Simulation summary

1. monoclinic AlTaO$_{4}$(001) slab in C2/m, no. 12, 12.3 Å slab: DFT-PBEsol surface energy 0.89 J/m2
2. In2TeSe in P4/mmm, (110) surface, 15.3 Å film: PW91 (remark: doubtful: it includes the strain energy of another functional's geometry) surface energy 0.18 J/m2